With MACE-MPA-0 (machine-learned potential), we obtain for ZrBa₂GeO₆ (Amm2) a bulk modulus B of 107 GPa.
With PET-OMat-S (machine-learned potential), we obtain for Mn₄Pt₄CoFe₃ (Pmm2) a bulk modulus B of 154 GPa.
Calculations on α-sodium manganese(III) oxide (C2/m) with DFT (PBE) (remark: not the ground state) yield a bulk modulus B of 82 GPa.
Calculations on ZrAl₂SrO₆ (P4/mmm) with rigid-ion Morse (force field) yield a bulk modulus B of 206 GPa.
Calculations on rutile niobium(IV) oxide with PET-OMat-S (machine-learned potential) yield a bulk modulus B of 231 GPa. Experimentally, NbO2 (tetragonal, I41/a) has a bulk modulus of 235.8 GPa (298 K, adiabatic, Hill average from single-crystal constants, ultrasonic pulse).
Calculations on TaBaO₃ (Pm3̄m) with revPBE yield a bulk modulus B of 166 GPa.
Calculations on GaAlScN₃ (P3m1) with PET-OMAD-S (machine-learned potential) yield a bulk modulus B of 225 GPa.
Calculations on SnNiCuAg (Pmm2) with PET-OMat-S (machine-learned potential) yield a bulk modulus B of 109 GPa.
With DFT (PBEsol), we obtain for In₂Ca₂O₅ (I4/mmm) (remark: doubtful: the k-mesh, or the interpolation on it, may be too coarse) a bulk modulus B of 76 GPa.
Calculations on YTaReZn (F-43m) with MACE-MPA-0 (machine-learned potential) yield a bulk modulus B of 146 GPa.
Calculations on AlTi₃Cu₄ (Im3̄m) with EAM (force field) yield a bulk modulus B of 95 GPa.
With SevenNet-l3i5+D3(BJ) (machine-learned potential), we obtain for SnPbBr₆ (P312) a bulk modulus B of 10 GPa.
With SevenNet-0 (machine-learned potential), we obtain for Ti₂Sr₂P₂OF₂ (I4/mmm) a bulk modulus B of 85 GPa.
With DFT-LDA, we obtain for Ga₂YN₃ (P3̄m1) a bulk modulus B of 208 GPa.
Calculations on cubic Laves phase yttrium dialuminide with DFT (PBE) yield a bulk modulus B of 80 GPa. Experiment gives YAl2 (Fd-3m) a bulk modulus of 80 GPa.
Calculations on Al₃RuCoNi (P4mm) with PET-OMat-S (machine-learned potential) yield a bulk modulus B of 171 GPa.
With r2SCAN meta-GGA, we obtain for stannous telluride (Fm3̄m) (on the lattice of GeTe) a bulk modulus B of 96 GPa. In experiments on unstrained SnTe (cubic, Fm-3m), the bulk modulus is 43.3 GPa (single crystal, 250 K, from single-crystal elastic constants).
With DFT (PBEsol), we obtain for strontium metaplumbate (Pm3̄m) a bulk modulus B of 124 GPa.
With SevenNet-0 (machine-learned potential), we obtain for NbZr₂HfO₈ (Cm) a bulk modulus B of 152 GPa.
With MACE-MPA-0+D3(BJ) (machine-learned potential), we obtain for HfZrTi2Se8 (Pm) a bulk modulus B of 71 GPa.
With MACE-MPA-0 (machine-learned potential), we obtain for Ga₂InYO₆ (P3̄m1) a bulk modulus B of 162 GPa.
Calculations on ordered Cd₀.₇₅Hg₀.₂₅S (P4̄3m) with Stillinger-Weber (force field) yield a bulk modulus B of 63 GPa.
With vdW-DF-cx, we obtain for AuCu3-type Pt₃Y a bulk modulus B of 198 GPa.
Calculations on IrCoRu (I4mm) with PET-OMat-S (machine-learned potential) yield a bulk modulus B of 247 GPa.